amorphous HfO2 with 6.7 OH per nm², reaction O-H* + HfCp(NMe2)3 → O-Hf(C5H5)(NMe2)2* + HNMe2 (HfCp(NMe2)3 = (cyclopentadienyl)tris(dimethylamido)hafnium) at a full inhibitor layer of ethanol (bound by EtOH + OH* → C2H5O* + H2O; 5.9 per nm²), 1.19 nm² cell / r2SCAN+rVV10 (remark: a surface atom is drawn up, over an unknown barrier; an unconfirmed saddle; one patch of a glass that a learned potential made) / reacting H-N distance at the transition state: 1.14 Å / reacting Hf-O distance at the transition state: 3.02 Å / reacting O-H distance at the transition state: 1.42 Å / reacting Hf-N distance at the transition state: 2.25 Å
NH2/NH-terminated amorphous Si3N4 (4.3 NH2/nm², 4.3 NH/nm²), reaction [C4H10O3Si]H* + HfCp(NMe2)3 → [C4H10O3Si]Hf(C5H5)(NMe2)2* + HNMe2 (HfCp(NMe2)3 = (cyclopentadienyl)tris(dimethylamido)hafnium) at a full inhibitor layer of butyltrihydroxysilane (bound by Si(nBu)(OH)3 + NH2* → SiC4H11O3* + NH3; 3.4 per nm²), less one molecule per cell,, 1.16 nm² cell / r2SCAN+rVV10 (remark: one patch of a glass that a learned potential made; the reference layer relaxed to a lower form; the slab has a lower form) / reacting H-N distance at the transition state: 1.35 Å / reacting Hf-O distance at the transition state: 3.33 Å / reacting O-H distance at the transition state: 1.14 Å / reacting Hf-N distance at the transition state: 2.16 Å